| formula | space group | method | mean density of states in a window of roughly ±0.4 eV centred on E_F [states/eV per atom] |
|---|---|---|---|
| RhPtGe | F-43m | LDA | 0.384 |